r2SCAN meta-GGA predicts that substitutional Co on the Ni site in IrRhNi2Al4 (P4/mmm) (1 in 8) has a density of states within about 0.4 eV of the Fermi level of 0.394 states/eV per atom.
HSE06 hybrid DFT predicts that substitutional Au on the Mo site in dimolybdenum carbide (P-31m) (5.56% Au) (remark: doubtful: the cell isn't fully relaxed) has a density of states within about 0.4 eV of the Fermi level of 0.436 states/eV per atom.